Within DFT-LDA, alpha-Bi (+3% uniaxial strain along [1-100], other dimensions held) is found to have a DOS near E_F (about ±0.2 eV) of 0.097 states/eV per atom, an energy relative to the unstrained structure of 7.409 meV/atom and a stress along the uniaxial loading direction (positive for tension) of 2.298 GPa.
Within HSE, Al2SrP2 (R-3m) is found to have a volume of 22.7 Å3/atom.
Within TM, Ga2AlAg3Au3Y3 (Imm2) is found to have a DOS near E_F (about ±0.4 eV) of 0.373 states/eV per atom.
BiNb2Ta3 (Cmmm) was studied in mBEEF, where its DOS near E_F (about ±0.4 eV) equals 0.692 states/eV per atom.